Computed values

Compound	Case	Theory	Remark	Result
the gas-phase reaction TiCpH(OMe)2 → TiCp(OMe) + MeOH	-	ωB97M-V//PBE0-D3(BJ)	not checked against measurements; unsure, as CCSD(T) disagrees	298 K reaction enthalpy 214.6 kJ/mol; reaction free energy at 298 K and 1 bar 161 kJ/mol; reaction free energy at 500 K and 1 bar 123 kJ/mol; reaction free energy at 700 K and 1 bar 85 kJ/mol
the gas-phase reaction MoO2Br2 + Si(OH)(CH3)(OSiH3)2 → MoO2(OSi(CH3)(OSiH3)2)Br + HBr	second reactant: a molecular model of a silanol beside a methyl; surface modeled: a low-k organosilicate	PBE0-D3(BJ)//ωB97X-D3(BJ)	not checked against measurements	ΔH$_{r}$(T = 298 K) 0.3 kJ/mol
bimolecular gas-phase insertion step SiH$_{2}$ + MoO$_{2}$Cl$_{2}$ → MoO$_{2}$(SiH$_{2}$Cl)Cl	-	CCSD(T)//ωB97X-D3(BJ)	the same calculation in ωB97M-V missed its lab check on transition metals' reaction enthalpies; a species has a lower, rearranged form	ΔH$_{r}$(T = 298 K) -198.8 kJ/mol
gas-phase reaction SiMe3(StBu) → SiMe3(SH) + Me2C=CH2	-	r²SCAN-D4//PBE0-D3(BJ)	not checked against measurements	298 K reaction enthalpy 65.3 kJ/mol
abstraction reaction Ga(C$_{2}$H$_{5}$)$_{3}$ + OH → Ga(C$_{2}$H$_{4}$)(C$_{2}$H$_{5}$)$_{2}$ + H$_{2}$O in the gas phase	-	PW6B95-D3(BJ)//ωB97X-D3(BJ)	-	ΔH$_{r}$(T = 298 K) -124.4 kJ/mol
the gas-phase protolysis MoO2F2 + HCOOH → MoO2(HCOO)F + HF	-	PW6B95-D3(BJ)//ωB97X-D3(BJ)	the same calculation in ωB97M-V missed its lab check on transition metals' reaction enthalpies	ΔH$_{r}$(T = 298 K) 16.3 kJ/mol
gas-phase oxidative addition IrCp + SiH2Cl2 → IrH(SiHCl2)Cp	-	PW6B95-D3(BJ)//ωB97X-D3(BJ)	the same calculation in ωB97M-V missed its lab check on transition metals' reaction enthalpies; strong spin-orbit coupling is left out	ΔH$_{r}$(T = 298 K) -356.1 kJ/mol
gas-phase reaction Ta(NMe2)5 + H2O → Ta(NMe2)4(OH) + HNMe2	-	ωB97M(2)//PBE0-D3(BJ)	not checked against measurements	298 K reaction enthalpy -44.0 kJ/mol
the gas-phase reaction GeH3(vinyl) → GeH2 + C2H4	-	PBE0-D3(BJ)	not checked against measurements	298 K reaction enthalpy 145.2 kJ/mol; entropy change of the reaction at 298 K and 1 bar 140 J/(mol K)
gas-phase reaction Al(CH3CH2CH2CH2)(CH3)2 → AlH(CH3)2 + CH3CH2CHCH2	-	RPBE//PBE0-D3(BJ)	the same calculation in ωB97M-V missed its lab check	ΔH$_{r}$(T = 298 K) 78.7 kJ/mol
gas-phase reaction BiH2(nPr) → BiH3 + propene	-	PBE0-D3(BJ)	not checked against measurements	298 K reaction enthalpy 99.0 kJ/mol; entropy change of the reaction at 298 K and 1 bar 151 J/(mol K)
gas-phase reaction NbCp(CO)4 → NbCp(CO)3 + CO	-	RPBE//PBE0-D3(BJ)	not checked against measurements; a ground state's spin is unsure	ΔH$_{r}$(T = 298 K) 179.5 kJ/mol
the gas-phase ligand exchange AlH(CH3)2 + SiH2Cl2 → AlH2(CH3) + SiHCl2CH3	-	r²SCAN-D4//ωB97X-D3(BJ)	not checked against measurements	ΔH$_{r}$(T = 298 K) -14.1 kJ/mol
gas-phase reaction Hf(MeCp)(OiPr)3 → Hf(MeCp)H(OiPr)2 + Me2CO	-	ωB97M-V//PBE0-D3(BJ)	not checked against measurements	298 K reaction enthalpy 199.6 kJ/mol; reaction free energy at 298 K and 1 bar 145 kJ/mol; reaction free energy at 500 K and 1 bar 107 kJ/mol; reaction free energy at 700 K and 1 bar 68 kJ/mol
reaction of ScBr$_{3}$ with CH$_{3}$OH to form Sc(CH$_{3}$O)Br$_{2}$ and HBr in the gas phase	-	PBE0-D3(BJ)//ωB97X-D3(BJ)	the same calculation in ωB97M-V missed its lab check on transition metals' reaction enthalpies	ΔH$_{r}$(T = 298 K) 12.0 kJ/mol
the gas-phase reaction Al(CH3)2I → Al(CH3)I + CH3	-	ωB97M(2)//PBE0-D3(BJ)	not checked against measurements	ΔH$_{r}$(T = 298 K) 346.1 kJ/mol